At the HSE level, a nearest-neighbor Ba_Hf–W_Hf pair in monoclinic HfO2 (P2_1/c) (charge -2, spin 1, about C1 symmetry, nucleus: O with 2 Hf at 2.05 to 2.07 Å and 1 W at 2.08 Å, 2.08 Å from the atom with the most spin) shows a principal ¹⁷O hyperfine value (smallest in size) of -1.56 MHz, a principal ¹⁷O hyperfine value (middle in size) of 2.64 MHz, a principal ¹⁷O hyperfine value (largest in size) of 7.26 MHz and a core-polarization part of the isotropic ¹⁷O hyperfine coupling of 1.64 MHz. At the r2SCAN on r2SCAN+rVV10 geometries level, a surface O atom (bonded to 2 Ga, and to Hf of the adsorbate; 0.1 Å below the adsorbate-free surface's top heavy atom; one of 2 alike) beside reacted HfCl4 (split into Cl3Hf (on Ga and O) and Cl (on Ga)) on clean (010) surface of β-Ga2O3 (adsorbed at an areal density of 0.73/nm²) (remark: the surface is metastable, as it has a lower form; other products may be lower) shows a Bader charge of O (ground state) of -1.30 e, a Bader charge of O (with the core hole, counting its charge) of -0.80 e and a range of the initial-state O 1s shifts over the like atoms (highest less lowest) of 0.13 eV.